compound; space group; system; functional; remark; smallest Al-As bond distance in the core region [Å]; longest Al–As bond length in the core [Å]
aluminum arsenide (AlAs); F-43m, No. 216; perfect dislocation of pure screw character, Burgers vector 1/2⟨110⟩, line along ⟨110⟩, core structure: shuffle set, in the middle of a six-membered ring, dipole array with cores 20 Å apart; r²SCAN; not checked against measurements; 2.39; 2.67